HSE run on Ge1 Sc1 Se1 (space group P4/nmm), (100) surface plane, 9.2 Å film finished: average DOS within approximately ±0.2 eV of the Fermi level = 0.310 states/eV per atom
HSE run on lanthanum gallium selenide La₅GaSe₄ (space group I4/m), (100) surface plane, 14.4 Å film finished: average DOS within approximately ±0.2 eV of the Fermi level = 0.371 states/eV per atom
HISS run on Fe-Co-Al compound FeCoAl₂ (space group Fm-3m) finished: average DOS within approximately ±0.2 eV of the Fermi level = 0.250 states/eV per atom, average Fermi velocity = 7.504 10⁵ m/s
r²SCAN run on Ru-Rh compound RuRh₄ (space group I4/m), (001) surface plane, 3.8 Å film finished: average DOS within approximately ±0.2 eV of the Fermi level = 2.015 states/eV per atom
HSE run on Sc-Ru-Pd-In compound Sc₃Ru₂PdIn₃ (space group P-62m), (10-10) surface plane, 19.8 Å film finished: average DOS within approximately ±0.2 eV of the Fermi level = 0.532 states/eV per atom
r²SCAN run on Au-Al compound AuAl (space group Pnma), (100) surface plane, 15.5 Å film finished: average DOS within approximately ±0.2 eV of the Fermi level = 0.257 states/eV per atom
LDA run on NbSe5 (space group Cmcm), sheet, 1 layer finished: average DOS within approximately ±0.2 eV of the Fermi level = 0.301 states/eV per atom
HSE run on Ba-Pd-Ga compound BaPd₂Ga (space group R-3m), (11-20) surface plane, 8.8 Å film (remark: doubtful) finished: average DOS within approximately ±0.2 eV of the Fermi level = 0.481 states/eV per atom